* SiH2(NHtBu)2 adsorbed on α-cristobalite SiO2(101) with 4.9 single silanols per nm², molecularly adsorbed at 0.61 per nm²: RPBE-D3//r²SCAN+rVV10 (remark: the same calculation in r2SCAN+rVV10 missed its lab check) energy of adsorption, negative when adsorption is favorable -1.07 eV